Calculated properties

La2ScTiO6 (space group P21/c), (010) surface, 8.5 Å film
functional: HSE06
electron affinity: 1.74 eV